DFT results

| compound | functional | result | observed |
|---|---|---|---|
| gallium phosphide–aluminum phosphide heterointerface, coherently strained to (001)-oriented Al0.4375Ga0.5625P | HSE06 with spin–orbit coupling | CBM of the second layer relative to the first layer -0.577 eV; VBM of the first layer relative to the second layer 0.614 eV; calculated energy gap of the first layer 2.19 eV; calculated energy gap of the second layer 2.22 eV | the interface of AlP with GaP (zincblende): valence band offset = 0.55 eV (GaP's edge is the higher) |
| gallium nitride–Ga0.8125In0.1875N heterointerface, coherently strained to (10−10)-oriented ZnO | HSE06 with spin–orbit coupling | CBM of the second layer relative to the first layer -0.437 eV; calculated energy gap of the first layer 3.05 eV; calculated energy gap of the second layer 2.44 eV | - |
| Ga0.25Al0.75N–In0.0625Al0.25Ga0.6875N heterointerface, coherently strained to (0001)-oriented GaN | HSE06 with spin–orbit coupling | CBM of the second layer relative to the first layer -0.804 eV; calculated energy gap of the first layer 4.54 eV; calculated energy gap of the second layer 3.47 eV | - |
| Ge0.375Si0.625–Ge0.875Si0.125 heterointerface, coherently strained to (110)-oriented Si0.25Ge0.75 | HSE06 with spin–orbit coupling | CBM of the second layer relative to the first layer 0.256 eV; VBM of the first layer relative to the second layer -0.369 eV; calculated energy gap of the first layer 0.939 eV; calculated energy gap of the second layer 0.826 eV | - |
| Zn0.1875Cd0.8125Se/Zn0.375Cd0.25Mg0.375S0.0625Se0.8125Te0.125 on InP(001) | HSE06 with spin–orbit coupling | CBM of the second layer relative to the first layer 0.616 eV; VBM of the first layer relative to the second layer 0.0340 eV; calculated energy gap of the first layer 1.46 eV; calculated energy gap of the second layer 2.11 eV | - |
| GaP/AlP on AlAs0.4375P0.5625(001) | HSE06 with spin–orbit coupling | CBM of the second layer relative to the first layer -0.435 eV; VBM of the first layer relative to the second layer 0.629 eV; calculated energy gap of the first layer 1.88 eV; calculated energy gap of the second layer 2.08 eV | the interface of AlP with GaP (zincblende): valence band offset = 0.55 eV (GaP's edge is the higher) |
| germanium–silicon heterointerface, coherently strained to (001)-oriented Si0.375Ge0.625 | HSE06 with spin–orbit coupling | CBM of the second layer relative to the first layer -0.702 eV; VBM of the first layer relative to the second layer 0.719 eV; calculated energy gap of the first layer 0.695 eV; calculated energy gap of the second layer 0.711 eV | the interface of Ge with Si: valence band offset = 0.78 eV (in size, unstrained, derived from SiGe alloy core levels assumed as reference, spatially resolved EELS); the interface of Ge with Si (amorphous): conduction band offset = 0.5 eV (Si's edge is the higher, film, a-Si/a-Ge, from optical gaps and measured zero valence offset) |
| ZnTe0.125Se0.875–zinc selenide heterointerface, coherently strained to (001)-oriented ZnSe | HSE06 with spin–orbit coupling | CBM of the second layer relative to the first layer -0.0229 eV; VBM of the first layer relative to the second layer 0.275 eV; calculated energy gap of the first layer 2.07 eV; calculated energy gap of the second layer 2.32 eV | - |